## the reactant complex of the gas-phase ligand exchange Ir(EtCp)(CO)2 + Al(CH3)3 → Ir(CH3)(CO)2 + Al(EtCp)(CH3)2, singlet
ωB97X-D3(BJ) results
entropy at 298 K and 1 bar relative to the separated reactants: -198.3 J/(mol K)
Ir-Al distance (additional bond between the two reactants): 2.72 Å
Ir-Al Mayer bond order (additional bond between the two reactants): 0.34
total Hirshfeld charge on the first reactant's atoms: 0.39 e

## N vacancy near the Si₃N₄/polar-GaN interfaces, d = 1.4 Å into GaN, interface 1: Ga-polar GaN(0001)/Si₃N₄
TASK results
remark: one site in one model; a lower state of another sort isn't counted; the same calculation in HSE06 missed its lab check
transition level above valence band of GaN (0/-1): 2.79 eV

## first transition state in the aqueous cleavage of the Si-Si bond of SiH(SiH3)F-SiH3 (a cluster model of silicon) by water (helped by H3PO4), 3 further explicit waters, etchant at 1 mol/L, associative path; at this point: Si-O forms and H transfer
B3LYP-D4/C-PCM results
Si-Si distance (bond to the leaving group): 2.347 Å
magnitude of the imaginary frequency: 140 cm-1
Si-O distance (forming bond): 2.119 Å
angle between the forming bond and the bond to the leaving group: 84 degrees

## freestanding HfO₂ membrane with (100) faces and 4 cation layers, derived from the polar oIII polymorph (Pca2_1), c as the polar axis, uptake of 2 H₂O per surface in a 25 Å² cell
one-shot HSE06 on r2SCAN+rVV10 orbitals and geometries results
remark: not checked against measurements; sensitive to the arrangement of H; the k-mesh can miss a band edge
electron affinity (from the bulk band edge, mean of both faces): 0.74 eV

## Ge–Si bond-breaking reaction in the etching of SiGe by aqueous OH⁻ with N(CH₃)₄⁺, modeled by the GeH(SiH₃)₂-SiH₃ cluster, 3 additional explicit water molecules, 1 M preassociated etchant, direct pathway without adduct formation
r2SCAN-D4/SMD//B3LYP-D4 results
remark: this method missed its lab check; ωB97M-V's barriers for Ge and SiGe are far above those from measured etch rates
Gibbs energy barrier at 25 °C (largest rise from the reactants or any minimum reached first): 119.3 kJ/mol
log10 of the Eyring rate per bond in s⁻¹ (25 °C, 1 mol/L of preassociated etchant): -8.1

## m-ZrO₂, point defect Ir_Zr, charge +3, spin 2, about C1 symmetry, nucleus: O with 1 Ir at 1.94 Å and 3 Zr at 2.31 to 2.76 Å, 1.94 Å from the atom with the most spin
HSE06 hybrid DFT results
principal ¹⁷O hyperfine value (smallest in size): 4.11 MHz
principal ¹⁷O hyperfine value (middle in size): -7.72 MHz
principal ¹⁷O hyperfine value (largest in size): -20.7 MHz
core-polarization part of the isotropic ¹⁷O hyperfine coupling: 9.92 MHz

## 4H-SiC, (Be_Si–Ti_Si) defect complex, 4H polytype, charge 0, spin 1, on the hexagonal site of Si and the quasi-cubic site of Si, about Cs symmetry, nucleus: Si with 4 C at 1.87 to 1.90 Å, 1.87 Å from the atom with the most spin, mean of 2 alike
DD-PBE0 on HSE06 geometries results
net spin on the atom (in its Voronoi cell): 0.010 electrons

## second intermediate in the aqueous cleavage of the Ge-O bond of Ge(GeH3)2(OH)-OGeH3 (a cluster model of germanium's native oxide) by H2O2 (keeping its O-O bond), 3 further explicit waters, etchant at 1 mol/L, associative path; at this point: adduct
ωB97M-V/SMD//B3LYP-D4 results
Ge-O Wiberg bond order (bond to the leaving group): 0.52
intrinsic atomic orbital charge on the central Ge: 0.89 e
intrinsic atomic orbital charge on the leaving O: -0.95 e

## In-Ga-Zn oxide (amorphous, 1:1:2 metal atomic ratio), Zn atom (bonded to 4 O; 2.85 Å from the defect) at an O vacancy holding one H (charge -1; as H on metal; the missing O was bonded to 1 In and 3 Zn; nearest metals Zn at 1.7 Å, In at 1.8 Å, Zn at 2.2 Å, Zn at 2.5 Å and Zn at 3.5 Å)
HSE06 on r2SCAN geometries results
remark: such values missed their lab check; a learned potential made the glass; it may ionize in a larger cell; metals trap two of the electrons, and in HSE06 such forms are almost never as stable as charge +1
quadrupole coupling C_Q of ⁶⁷Zn: 26.7 MHz

## rutile SnO₂ (P4₂/mnm, no. 136), point defect S_O, net magnetization 1 μB (q = +1), 0 μB (q = 0)
HSE06 + one-dimensional multiphonon theory results
remark: one charge is never the lowest (negative U); other routes probably dominate; depends on where the coupling is taken; such values missed their lab check badly, and real capture can be far faster
direct multiphonon capture cross-section at 300 K (electron capture at charge +1): 4.7e-21 cm²
direct multiphonon capture cross-section at 150 K (electron capture at charge +1): 2.4e-21 cm²
direct multiphonon capture cross-section at 450 K (electron capture at charge +1): 1e-20 cm²
direct multiphonon capture coefficient at 300 K (electron capture at charge +1): 1.2e-13 cm³/s
activation energy of the capture cross-section near 300 K (electron capture at charge +1): 0.04 eV

## In-Ga-Zn oxide (amorphous, 4:1:1 metal atomic ratio), O atom (bonded to 4 In; 3.88 Å from the defect) at an O vacancy holding two H (charge 0; as two H on metals; the missing O was bonded to 3 In; nearest metals In at 2.1 Å, In at 2.2 Å, In at 2.2 Å, In at 3.0 Å and In at 3.4 Å)
r2SCAN meta-GGA results
remark: not checked against measurements; a learned potential made the glass; with the core hole its sign may differ
initial-state O 1s binding-energy shift (relative to its element's mean in the defect-free film): 0.14 eV
initial-state O 1s binding-energy shift (relative to the same atom without the defect): 0.04 eV

## amorphous oxide of Ga and Zn in the atomic ratio 1:1, Zn atom (bonded to 4 O; 3.28 Å from the defect) at an O vacancy (charge 0; the missing O was bonded to 2 Ga and 1 Zn; nearest metals Ga at 1.4 Å, Zn at 1.8 Å, Ga at 2.0 Å, Zn at 3.1 Å and Zn at 3.2 Å)
LAK on r2SCAN geometries results
remark: such values missed their lab check; a learned potential made the glass
quadrupole coupling C_Q of ⁶⁷Zn: -27.5 MHz